First-principles data

crystal; space group; method; calculated density [g/cm3]; energy above the lowest-energy combination of other phases [meV per atom]; cohesive energy per atom [eV atom⁻¹]
triclinic Sr8Ca8Y7BeRu8O48; No. 1; r²SCAN; 5.12; 34; 5.79